Calculated properties

La4Pd2Sn5 in C2/m, tin-119 Mössbauer spectra | DFT-r2SCAN | average Mössbauer isomer shift (IS) referenced to CaSnO3 or SnO2: 1.94 mm/s
La4Fe2Sn5 in P-1, 119Sn Mössbauer spectrum | DFT-r2SCAN | average Mössbauer isomer shift (IS) referenced to CaSnO3 or SnO2: 1.93 mm/s
CaY2Sn9 in P4/mmm, 119Sn Mössbauer spectrum | DFT-r2SCAN | average Mössbauer isomer shift (IS) referenced to CaSnO3 or SnO2: 2.51 mm/s
Mg2Rh3Sn2 in R3m, tin-119 Mössbauer spectra | DFT-r2SCAN | average Mössbauer isomer shift (IS) referenced to CaSnO3 or SnO2: 1.48 mm/s
Mg2Sn4Sr3 in C2/m, tin-119 Mössbauer spectra | DFT-r2SCAN | average Mössbauer isomer shift (IS) referenced to CaSnO3 or SnO2: 1.99 mm/s
Au4InLa2Sn3 in P-4m2, tin-119 Mössbauer spectra | DFT-r2SCAN | average Mössbauer isomer shift (IS) referenced to CaSnO3 or SnO2: 1.77 mm/s
Ba2GaIr2Sn3 in Cm, tin-119 Mössbauer spectra | DFT-r2SCAN | average Mössbauer isomer shift (IS) referenced to CaSnO3 or SnO2: 1.87 mm/s
Ag3Sn5Sr2 in Ibam, tin-119 Mössbauer spectra | DFT-r2SCAN | average Mössbauer isomer shift (IS) referenced to CaSnO3 or SnO2: 2.14 mm/s
I6SSn4 in C2/m, tin-119 Mössbauer spectra | r2SCAN+rVV10 | average Mössbauer isomer shift (IS) referenced to CaSnO3 or SnO2: 3.81 mm/s
PuScSn6 in P4/mmm, tin-119 Mössbauer spectra | DFT-r2SCAN | average Mössbauer isomer shift (IS) referenced to CaSnO3 or SnO2: 2.44 mm/s
BiSn2 in Fmmm, tin-119 Mössbauer spectra | r2SCAN+rVV10 | average Mössbauer isomer shift (IS) referenced to CaSnO3 or SnO2: 2.65 mm/s
Sn13Y5 in Immm, tin-119 Mössbauer spectra | DFT-r2SCAN | average Mössbauer isomer shift (IS) referenced to CaSnO3 or SnO2: 2.23 mm/s
Ba2MgGa4Sn3 in P-4m2, 119Sn Mössbauer spectrum | DFT-r2SCAN | average Mössbauer isomer shift (IS) referenced to CaSnO3 or SnO2: 2.03 mm/s
GaMg2Sn2 in Cmc21, tin-119 Mössbauer spectra | DFT-r2SCAN | average Mössbauer isomer shift (IS) referenced to CaSnO3 or SnO2: 2.36 mm/s
O15P5Sn2 in Pc, tin-119 Mössbauer spectra | DFT-r2SCAN | average Mössbauer isomer shift (IS) referenced to CaSnO3 or SnO2: 2.86 mm/s
PSb2Sn4 in R-3m, tin-119 Mössbauer spectra | r2SCAN+rVV10 | average Mössbauer isomer shift (IS) referenced to CaSnO3 or SnO2: 2.72 mm/s
CaPd2Sn4Sr in Amm2, tin-119 Mössbauer spectra | DFT-r2SCAN | average Mössbauer isomer shift (IS) referenced to CaSnO3 or SnO2: 2.13 mm/s
SnTiZn in Amm2, tin-119 Mössbauer spectra | DFT-r2SCAN | average Mössbauer isomer shift (IS) referenced to CaSnO3 or SnO2: 1.81 mm/s
GeSeSn4Te4 in R3m, tin-119 Mössbauer spectra | r2SCAN+rVV10 | average Mössbauer isomer shift (IS) referenced to CaSnO3 or SnO2: 3.44 mm/s
Ba2Mg3AlSn4 in P-4m2, 119Sn Mössbauer spectrum | DFT-r2SCAN | average Mössbauer isomer shift (IS) referenced to CaSnO3 or SnO2: 2.02 mm/s
H4K5NS17Sn5Zn4 in I-4m2, tin-119 Mössbauer spectra | r2SCAN+rVV10 | average Mössbauer isomer shift (IS) referenced to CaSnO3 or SnO2: 1.29 mm/s
BaCaSn6 in P-6m2, tin-119 Mössbauer spectra | DFT-r2SCAN | average Mössbauer isomer shift (IS) referenced to CaSnO3 or SnO2: 2.52 mm/s
Sc4Nb2Sn3C3 in C2/c, 119Sn Mössbauer spectrum | DFT-r2SCAN | average Mössbauer isomer shift (IS) referenced to CaSnO3 or SnO2: 2.13 mm/s
Gd3Sn7 in Cmmm, tin-119 Mössbauer spectra | DFT-r2SCAN | average Mössbauer isomer shift (IS) referenced to CaSnO3 or SnO2: 2.26 mm/s